DFT results

Formula  Symmetry  Case  Method  Remark  Result  experiment
Co1 Ni2 Pt1 Si4  P2_1/m  -  GFN1-xTB (tight binding)  doubtful: it relaxed to a cell whose proportions differ from the given one's by over 8%  B0 123 GPa  -
Sn2SiGe3  P3m1  +1% biaxial strain in the (0001) plane  PET-MAD-S 1.6 (machine-learned potential)  -  E(ε) − E(0) 1.929 meV atom⁻¹; average in-plane stress (tensile positive) 1.159 GPa  -
Nb1 O4 Zr1  P4/mmm  [001] axis strained uniaxially by +1.6%  DFT (PBE)  -  cell length a 3.576 Å; c lattice constant 5.109 Å; volumetric mass density 6.305 g/cc; average distance from each atom to its closest neighbor 2.188 Å; d_min(O–first shell) 2.183 Å; maximum distance from O to its first-shell neighbors 2.605 Å  -
Co3Pd  Imm2  spins alternating (100) planes  LDA (VWN)  -  total magnetic moment per atom 0.00 μB per atom  -
Bi2 Hg1 Si1  P3m1  -  MACE-MPA-0 (machine-learned potential)  -  volume per atom 36.1 A^3/atom  -
Ge1 Si2  P3m1  -  DFT (PBE)  -  polycrystalline shear modulus in the Voigt-Reuss-Hill approximation 58.19 GPa; aggregate Young's modulus Y (VRH) 140.1 GPa; second-order elastic constant C11 163.8 GPa; second-order elastic constant C12 41.00 GPa; second-order elastic constant C13 32.09 GPa  -
strontium digallide (SrGa2)  P6/mmm  -  revPBE  -  volume per atom 27.4 A^3/atom  -
ScAlN2  P4/mmm  -  r²SCANh  -  computed min. direct gap 1.843 eV  -
TmHg  Pm-3m  -  RPBE  -  electronic density of states near the Fermi level (within about 0.2 eV) 3.899 states/eV per atom; average Fermi velocity 0.973 10⁵ m/s; spin polarisation of the electronic states near the Fermi level -86.91 %; largest atomic spin magnetic moment 1.512 Bohr magnetons  -
Pb1 S1 Se2 Sn2  P-3m1  (11-20)-plane biaxial strain: -1.2%  PET-OMat-S (machine-learned potential)  -  volume per atom 27.1 A^3/atom  -
HfMoN2  P-6m2  -  MACE-MPA-0 (machine-learned potential)  -  lowest zone-center optical phonon frequency (negative if imaginary) -78.83 1/cm  -
RuO2  Fm-3m  -  DFT (PBEsol)  -  computed bandgap 0.60 eV  RuO2 (rutile, P42/mnm): band gap 0 eV (metallic, no gap)
C1 Ge1 Hf1 Sn1  P3m1  -  DFT (PBEsol)  -  heat of formation 0.18 eV atom⁻¹  -
Fe1 Hf1 Li1 O4  I-4m2  -  DFT (r2SCAN)  doubtful  harmonic mean of the directional hole effective masses 7.418 m0  -
Cu1 Hf5 Sn3  P6_3/mcm  (0001)-plane biaxial strain: +1%  DFT (PBEsol)  -  out-of-plane strain normal to (0001) -0.522 %  -
B2 HfCo  -  at 4 GPa  DFT (PBE)  not the ground state  electronic density of states near the Fermi level (within about 0.2 eV) 0.917 states/eV per atom; average Fermi velocity 3.737 10⁵ m/s; spin polarisation of the electronic states near the Fermi level -5.10 %  -
smithsonite (zinc(II) carbonate)  R-3c  -  DFT (LDA)  -  electron band mass 0.68 m0  -
Al1 Cu1  R-3m  [0001] axis strained uniaxially by +1%  EAM (force field)  -  E(ε) − E(0) 0.819 meV atom⁻¹; uniaxial stress (tension positive) 2.014 GPa  -
Al3 As4 Ga5 P4  R3m  (10-10)-plane biaxial strain: +2%  DFT (PBEsol)  -  cell length a 3.916 Å; c lattice constant 78.58 Å; volumetric mass density 4.010 g/cc; average distance from each atom to its closest neighbor 2.411 Å; d_min(As–first shell) 2.431 Å; maximum distance from As to its first-shell neighbors 2.494 Å  -
C1 Ni1 Si1  F-43m  -  BLYP  -  electronic density of states near the Fermi level (within about 0.2 eV) 0.341 states/eV per atom; average Fermi velocity 5.171 10⁵ m/s  -
Cu1 Li1 Na2 S2  P-6m2  -  DFT (PBEsol)  -  volumetric mass density 2.874 g/cc; average distance from each atom to its closest neighbor 2.507 Å; cell length a 3.942 Å; c lattice constant 7.752 Å; mean distance between the sulfur site and the 3 closest atoms 2.276 Å  -
Al1 Ga1 In1 N3  Imm2  (001)-plane biaxial strain: +3.6%  DFT (PBEsol)  -  harmonic mean of the directional hole effective masses 0.362 m0; E(ε) − E(0) 18.88 meV atom⁻¹; average in-plane stress (tensile positive) 6.608 GPa  -
Mo1 Se3 Te1 W1  -  freestanding sheet, uniaxial Δa/a0 = -0.75%, with a the shortest lattice vector  rev-vdW-DF2  doubtful  electron affinity (EA) 4.13 eV  -
Mo1 Nb1 Se8 W2  Pmm2  [001] axis strained uniaxially by -3.6%  MS2  doubtful: the average over energy may be far from the value at the Fermi level itself, and can even change the other way  electronic density of states near the Fermi level (within about 0.4 eV) 0.275 states/eV per atom  -
Mg3 O7 Zn4  R3m  R3m-type order, 14% pairs of dissimilar atoms  SCAN  -  computed min. direct gap 1.495 eV  -
Ga3AlN4  Cm  Cm order with 29% unlike pairs  revPBE+D3(BJ)  -  computed bandgap 2.14 eV  Al0.25Ga0.75N (alloy): optical gap 4.2 eV (film, nanostructure, 10 K, approximate absorption edge, waveguide layer in GaN quantum dot heterostructure, photoluminescence excitation)
Co2 Rh1 Ru1  C2/m  -  PET-OMat-S (machine-learned potential)  -  polycrystalline shear modulus in the Voigt-Reuss-Hill approximation 122.2 GPa; aggregate Young's modulus Y (VRH) 298.9 GPa; ν_VRH 0.224; longitudinal acoustic velocity (polycrystalline average) 5.667 km s⁻¹; S-wave velocity of the polycrystalline material 3.382 km s⁻¹; ΘD (elastic) 480.1 K  -
I1 N2 P1 Ta2  Pc  -  PET-OMAD-S (machine-learned potential)  -  volume per atom 19.2 A^3/atom  -
Mo3 N4 W1  P6_3mc  -  PET-OMAD-S (machine-learned potential)  -  volume per atom 9.9 A^3/atom  -
Ag2 Ga1 In1 O4  P-6m2  -  MACE-MPA-0 (machine-learned potential)  -  B0 111 GPa  -
Al2 Ba1 O6 Zr1  R32  -  DFT (PBEsol)  -  lowest zone-center optical phonon frequency (negative if imaginary) -232.0 1/cm  -
Al1 As2 Ga1  P-4m2  in the GaAlP2 lattice  hybrid DFT (HSE06)  -  computed bandgap 1.91 eV  -